Compound; Symmetry; System; Theory; Remark; Result
MgCd2ZnS4; Pm; neutral Mg vacancy, under -1.2% of biaxial strain in the (001) plane ({10-10} on the underlying hexagonal axes), 32-atom cell, from the pure elements; r²SCAN; doubtful: it includes the strain energy of another functional's geometry; defect formation energy 6.12 eV
Li₂AuGa; No. 216; substitutional cadmium on the gallium site, sublattice concentration 1/8; r²SCAN; -; "lattice constant a 6.199 Å; mean distance from the doped site to its 8 nearest neighbours 2.786 Å; change in volume per atom 1.802 %"
ScB2; -; (11-20) film, about 8 Å thick, with Y for the outermost Sc; PBEsol; -; work function 2.89 eV
Mg₃CdZn₂O₆; No. 156; neutral magnesium vacancy defect (site 2 of 3), vs. pure elements, 36 atoms/cell; PBE; -; defect formation energy 8.34 eV